DFT results

monoclinic Ba2RbTeO6 (P21/c, no. 14); r2SCAN; occupation n_5p per Te atom 1.2; mean energy of the filled tellurium 5p states measured from the Fermi level -4.50 eV; occupation n_2p per O atom 5.1; mean energy of the filled oxygen 2p states measured from the Fermi level -1.76 eV
monoclinic EuSr2I6 (C2/m, no. 12); r²SCAN+rVV10; occupation n_5d per Eu atom 1.3; occupation n_4f per Eu atom 7.0; occupied Eu 4f band center relative to the valence band maximum -0.07 eV; occupation n_5p per I atom 5.6; occupied I 5p band center relative to the valence band maximum -3.71 eV
tetragonal TlYAs2O8 (I-4m2, no. 119); r2SCAN; occupation n_4s per As atom 0.5; occupied As 4s band center relative to the valence band maximum -7.88 eV; occupation n_4p per As atom 1.2; occupied As 4p band center relative to the valence band maximum -4.19 eV; occupation n_2p per O atom 4.9; occupied O 2p band center relative to the valence band maximum -1.95 eV
monoclinic C8H12Cl2O4 (P21/c, no. 14); r²SCAN+rVV10; occupation n_3p per Cl atom 5.1; occupied Cl 3p band center relative to the valence band maximum -1.64 eV
orthorhombic AlAu6Ag5 (Cmmm, no. 65); r2SCAN; occupation n_4d per Ag atom 9.9; mean energy of the filled silver 4d states measured from the Fermi level -4.73 eV; occupation n_5d per Au atom 9.7; mean energy of the filled gold 5d states measured from the Fermi level -4.60 eV; occupation n_3p per Al atom 2.5; mean energy of the filled aluminum 3p states measured from the Fermi level -4.35 eV
monoclinic TaTiYO6 (P21/c, no. 14); r2SCAN; occupation n_2p per O atom 4.9; occupied O 2p band center relative to the valence band maximum -2.10 eV
rhombohedral GaZnCu2Sc4 (R-3m, no. 166); r2SCAN; occupation n_4s per Ga atom 1.3; mean energy of the filled gallium 4s states measured from the Fermi level -6.60 eV; occupation n_4p per Ga atom 3.0; mean energy of the filled gallium 4p states measured from the Fermi level -2.20 eV
Ca6NiAs2 (P-62m); r²SCAN+rVV10; occupation n_3d per Ni atom 9.1; mean energy of the filled nickel 3d states measured from the Fermi level -1.35 eV; occupation n_4s per As atom 1.8; mean energy of the filled arsenic 4s states measured from the Fermi level -10.70 eV; occupation n_4p per As atom 5.0; mean energy of the filled arsenic 4p states measured from the Fermi level -2.67 eV
monoclinic Al2SrH8 (C2/m, no. 12); r2SCAN; occupation n_3p per Al atom 1.8; occupied Al 3p band center relative to the valence band maximum -1.61 eV; occupation n_1s per H atom 1.3; occupied H 1s band center relative to the valence band maximum -1.89 eV
monoclinic Ga3CuLa3 (C2/m, no. 12); r2SCAN; occupation n_5d per La atom 2.1; mean energy of the filled lanthanum 5d states measured from the Fermi level -1.71 eV; occupation n_4f per La atom 0.1; mean energy of the filled lanthanum 4f states measured from the Fermi level -1.10 eV; occupation n_3d per Cu atom 9.7; mean energy of the filled copper 3d states measured from the Fermi level -2.95 eV
tetragonal GaPtMn2 (P4/mmm, no. 123); r2SCAN; occupation n_3d per Mn atom 5.6; mean energy of the filled manganese 3d states measured from the Fermi level -3.16 eV; occupation n_5d per Pt atom 9.0; mean energy of the filled platinum 5d states measured from the Fermi level -3.91 eV; occupation n_4s per Ga atom 1.3; mean energy of the filled gallium 4s states measured from the Fermi level -7.12 eV
PdAu5Zn4 (P4/mmm); r2SCAN; occupation n_4d per Pd atom 9.5; mean energy of the filled palladium 4d states measured from the Fermi level -2.31 eV; occupation n_5d per Au atom 9.8; mean energy of the filled gold 5d states measured from the Fermi level -4.97 eV; occupation n_3d per Zn atom 10; mean energy of the filled zinc 3d states measured from the Fermi level -7.89 eV
cubic BiBa3O (Pm-3m, no. 221); r²SCAN+rVV10; occupation n_5p per Ba atom 5.9; mean energy of the filled barium 5p states measured from the Fermi level -14.74 eV; occupation n_6s per Bi atom 1.8; mean energy of the filled bismuth 6s states measured from the Fermi level -11.02 eV; occupation n_6p per Bi atom 4.7; mean energy of the filled bismuth 6p states measured from the Fermi level -2.62 eV
Zr3SnP (Cmcm); r2SCAN; occupation n_4d per Zr atom 3.1; mean energy of the filled zirconium 4d states measured from the Fermi level -2.01 eV; occupation n_5s per Sn atom 1.3; mean energy of the filled tin 5s states measured from the Fermi level -7.84 eV; occupation n_5p per Sn atom 3.1; mean energy of the filled tin 5p states measured from the Fermi level -2.49 eV
cubic Sn2Pd21P6 (Fm-3m, no. 225); r2SCAN; occupation n_3p per P atom 3.5; mean energy of the filled phosphorus 3p states measured from the Fermi level -5.62 eV
orthorhombic BeTlF3 (Pnma, no. 62); r2SCAN; occupation n_6s per Tl atom 1.8; occupied Tl 6s band center relative to the valence band maximum -1.46 eV; occupation n_6p per Tl atom 0.4; occupied Tl 6p band center relative to the valence band maximum -2.68 eV; occupation n_2p per F atom 5.6; occupied F 2p band center relative to the valence band maximum -2.99 eV